{"compound": "tetragonal Sr2HfSnO6", "space_group": "P4/m, tetragonal", "system": "uniaxial [100] strain of +1.6%", "method": "DFT-PBEsol", "conduction-band effective mass [m0]": 0.36}